Formula  Symmetry  Method  Result
AuCu2In  P4/mmm  SCAN+rVV10  energy of formation -0.1 eV per atom
BiCd2O6Sb  R-3  HSE06  calculated smallest direct gap 3.892 eV